Computed values

Within DFT-LDA, ZrPo (#194) (uniaxial strain ∥ [1-100]: +0.5%) (remark: without LO-TO splitting) is found to have a top optical phonon of 174 cm⁻¹.